Simulation summary

1. Sn3GeO8 [I-42m]: HSE06@PBE calculated minimum direct band gap 2.282 eV
2. cubic cesium lead tribromide: DFT-PBEsol density ρ 4.731 g/cc, mean nearest-neighbour distance 3.185 Å, lattice parameter a 5.882 Å, mean Br-site bond distance (CN = 2) 2.941 Å; vs experimental value: a = 5.874 Å (cubic perovskite); CsPbBr3 (orthorhombic, Pnma): density = 4.86 g/cm³
3. InGaN2 [R3m]: DFT (r2SCAN) average volume per atom 13.5 Å³/atom
4. manganese(II) chromate (MnCrO₄), isolated sheet, lattice fixed to that of FeCrO₄: DFT-PBEsol calculated VBM–CBM gap 0.00 eV